{"compound": "gaseous TiCp2Cl2", "system": "name: dichlorobis(cyclopentadienyl)titanium", "method": "G0W0@ωB97X-D3(BJ)//ωB97X-D3(BJ)", "remark": "not checked against measurements", "ionisation energy of occupied level 13, counted from the highest, degenerate levels grouped [eV]": 14.4, "ionisation energy of occupied level 14, counted from the highest, degenerate levels grouped [eV]": 14.4, "ionisation energy of occupied level 15, counted from the highest, degenerate levels grouped [eV]": 18.0, "ionisation energy of occupied level 16, counted from the highest, degenerate levels grouped [eV]": 18.5, "ionisation energy of occupied level 17, counted from the highest, degenerate levels grouped [eV]": 23.0, "ionisation energy of occupied level 18, counted from the highest, degenerate levels grouped [eV]": 23.2}
{"compound": "amorphous In-Ga-O with In:Ga = 1:1", "system": "O atom (bonded to 2 In and 2 Ga; 3.55 Å from the defect) at an O vacancy holding two H (charge 0; as two H on metals; the missing O was bonded to 2 In and 2 Ga; nearest metals Ga at 2.2 Å, Ga at 2.2 Å, In at 2.3 Å, In at 2.8 Å and In at 3.4 Å)", "method": "HSE06 on r2SCAN geometries", "remark": "such values missed their lab check; a learned potential made the glass", "¹⁷O quadrupolar coupling constant C_Q [MHz]": -3.24}
{"compound": "the gas-phase ligand exchange AlH(CH3)2 + SnCl4 → AlH(CH3)Cl + Sn(CH3)Cl3", "method": "r2SCAN-D4//ωB97X-D3(BJ)", "remark": "not checked against measurements", "H(TS) − H(separated reactants) at 298 K on the singlet (S = 0) surface [kJ/mol]": -9.2}
{"compound": "C adatoms on the ferromagnetic Ni(111) face", "system": "2.1 C/nm², most stable site", "method": "RPBE on rescaled rev-vdW-DF2 geometries", "remark": "the same calculation in rev-vdW-DF2 missed its lab check on pure metals", "ΔE_ads(C) vs. CH₄(g) − 2 H₂(g) (< 0 exothermic) [eV]": 2.36}